Computed values

Within DFT (r2SCAN), neutral antisite gold on the palladium sublattice in Zr₂PdAu (P4/mmm) (32 atoms per supercell) is found to have an average outward breathing displacement of the defect's nearest neighbours of 0.020 Å and a maximum change in position of a host atom of 0.022 Å.
A neutral vacancy on the platinum sublattice (site 2 of 4) in Pt₂Cu (P1̄) (36 atoms per supercell) was studied in DFT (r2SCAN), where its average outward breathing displacement of the defect's nearest neighbours equals -0.046 Å and its maximum change in position of a host atom equals 0.071 Å.
Within DFT (r2SCAN), a neutral vacancy on the iridium sublattice in TaRu₃IrCo₃ (P4̄m2) (32 atoms per supercell) is found to have an average outward breathing displacement of the defect's nearest neighbours of -0.035 Å and a maximum change in position of a host atom of 0.112 Å.
Within DFT (PBEsol), a neutral vacancy on the nitrogen sublattice in LiTiNO (Pmmn) (32 atoms per supercell) is found to have an average outward breathing displacement of the defect's nearest neighbours of 0.104 Å and a maximum change in position of a host atom of 0.126 Å.
Within DFT (r2SCAN), neutral antisite arsenic on the aluminum sublattice (site 4 of 6) in In₂Al₆P₅As₃ (P3m1) (64 atoms per supercell) is found to have an average outward breathing displacement of the defect's nearest neighbours of 0.128 Å and a maximum change in position of a host atom of 0.137 Å.
A neutral vacancy on the tungsten sublattice (site 2 of 3) in NbW₃S₃Se₅ (Cm) (24 atoms per supercell) was studied in r2SCAN+D3(BJ) (remark: doubtful: the cell, or its vacuum, may be too small for this result), where its average outward breathing displacement of the defect's nearest neighbours equals 0.076 Å and its maximum change in position of a host atom equals 0.520 Å.
A neutral Cs vacancy (6-fold site) in Cs3GeF7 (P4/mbm) (44-atom cell) was studied in DFT (r2SCAN), where its average outward breathing displacement of the defect's nearest neighbours equals 0.225 Å and its maximum change in position of a host atom equals 0.467 Å.
Within DFT (r2SCAN), a neutral Ti vacancy in cubic Rb2TiF6 (Fm-3m) (36-atom cell) is found to have an average outward breathing displacement of the defect's nearest neighbours of -0.175 Å and a maximum change in position of a host atom of 1.346 Å.
A neutral Al-on-Ge antisite (site 5 of 5) in Zr4AlGe7 (C2) (48-atom cell) was studied in DFT (r2SCAN), where its average outward breathing displacement of the defect's nearest neighbours equals -0.010 Å and its maximum change in position of a host atom equals 0.138 Å.
Within DFT (r2SCAN), a neutral vacancy on the nitrogen sublattice in Hf₃MnN (Cmcm) (30 atoms per supercell) is found to have an average outward breathing displacement of the defect's nearest neighbours of 0.052 Å and a maximum change in position of a host atom of 0.073 Å.
Within DFT (r2SCAN), neutral antisite calcium on the tungsten sublattice in CaW₂B₆ (Immm) (27 atoms per supercell) is found to have an average outward breathing displacement of the defect's nearest neighbours of 0.029 Å and a maximum change in position of a host atom of 0.160 Å.
Within DFT (PBEsol), a neutral vacancy on the antimony sublattice in zinc-blende GaSb (32 atoms per supercell) is found to have an average outward breathing displacement of the defect's nearest neighbours of -0.363 Å and a maximum change in position of a host atom of 0.363 Å.
Within DFT (r2SCAN), neutral antisite germanium on the scandium sublattice (next to 3 As and 3 Te) in Sc₆GeAs₂Te₃ (P1̄) (36 atoms per supercell) is found to have an average outward breathing displacement of the defect's nearest neighbours of 0.012 Å and a maximum change in position of a host atom of 0.067 Å.
A neutral vacancy on the aluminum sublattice in ZnAl₂Se₄ (P4̄2m) (56 atoms per supercell) was studied in DFT (r2SCAN), where its average outward breathing displacement of the defect's nearest neighbours equals -0.444 Å and its maximum change in position of a host atom equals 0.840 Å.
Within rVV10, a neutral vacancy on the tellurium sublattice (site 1 of 4) in VTe₂ (P6̄m2) (36 atoms per supercell) is found to have an average outward breathing displacement of the defect's nearest neighbours of 0.469 Å and a maximum change in position of a host atom of 1.691 Å.
A neutral vacancy on the fluorine sublattice (site 3 of 3) in Cs₃YF₆ (P1̄) (30 atoms per supercell) was studied in hybrid DFT (HSE06), where its average outward breathing displacement of the defect's nearest neighbours equals 0.075 Å and its maximum change in position of a host atom equals 0.446 Å.